Computed values

According to DD-PBE0 on HSE06 geometries, Al on Si's site next to Te on Si's site in diamond cubic Si in Fd-3m (charge 0, spin 1/2, about C3v symmetry, nucleus: Si with 4 Si at 2.35 to 2.36 Å, 3.64 Å from the atom with the most spin, mean of 6 alike) (remark: the cell is far too small for this state; the isotropic part lacks core polarization) has a ²⁹Si a_iso of -10.3 MHz and a b(²⁹Si) (A∥ = a + 2b) of -0.46 MHz. At the r²SCAN on HSE06 geometries level, a nearest-neighbor Oᵢ–Sc_Si pair in 4H-SiC (4H polytype, charge 0, spin 1/2, on the quasi-cubic site of Si, about Cs symmetry, nucleus: Si with 1 O at 1.66 Å and 3 C at 1.84 to 1.86 Å, 2.66 Å from the atom with the most spin) (remark: the isotropic part lacks core polarization) shows a ²⁹Si a_iso of -37.7 MHz and a b(²⁹Si) (A∥ = a + 2b) of -4.46 MHz.